Simulation summary

anatase TiO2 in I41/amd, Ni migration by the interstitial mechanism, path: the lowest for long-range travel, charge +2 by HSE06 (remark: a rival form or path lies close; the supercell may bias an open shell's anisotropy; not checked against measurements) => slope of the migration barrier with tensile biaxial strain in the (001) plane 54 meV/%, slope of the migration barrier with tensile strain under uniaxial stress along [100] (minimum over orientations) -47 meV/%, slope of the migration barrier with tensile strain under uniaxial stress along [100] (maximum over orientations) 90 meV/%
α-CaF$_{2}$, V$_{\mathrm{Ca}}$-mediated Ni$_{\mathrm{Ca}}$ diffusion, path: the lowest for long-range travel, charge -2 by PBEsol (remark: a rival form or path lies close; the supercell may bias an open shell's anisotropy; not checked against measurements) => slope of the migration barrier with tensile biaxial strain in the (001) plane (minimum over orientations) -161 meV/%, slope of the migration barrier with tensile biaxial strain in the (001) plane (maximum over orientations) -4 meV/%, slope of the migration barrier with tensile strain under uniaxial stress along [110] (minimum over orientations) -77 meV/%, slope of the migration barrier with tensile strain under uniaxial stress along [110] (maximum over orientations) 75 meV/%
quartz-type GeO$_{2}$, Ni hopping between interstitial positions, path: the lowest for long-range travel along one line, charge +2 by PBEsol (remark: a rival form or path lies close; the supercell may bias an open shell's anisotropy; not checked against measurements) => slope of the migration barrier with tensile biaxial strain in the (001) plane -12 meV/%, slope of the migration barrier with tensile strain under uniaxial stress along [100] (minimum over orientations) -17 meV/%, slope of the migration barrier with tensile strain under uniaxial stress along [100] (maximum over orientations) 22 meV/%
theta-Al$_{2}$O$_{3}$ in C2/m, monoclinic, Ni hopping between interstitial positions, path: the lowest for long-range travel along one line, charge +2 by HSE06 (remark: a rival form or path lies close; the supercell may bias an open shell's anisotropy; not checked against measurements) => slope of the migration barrier with tensile biaxial strain in the (001) plane -156 meV/%, slope of the migration barrier with tensile strain under uniaxial stress along [100] -30 meV/%
rutile SnO$_{2}$, Ru hopping between interstitial positions, path: the lowest for long-range travel, charge +2 by PBEsol (remark: a change of spin could lower the barrier; a rival form or path lies close; the supercell may bias an open shell's anisotropy; not checked against measurements) => slope of the migration barrier with tensile biaxial strain in the (001) plane 157 meV/%, slope of the migration barrier with tensile strain under uniaxial stress along [100] 30 meV/%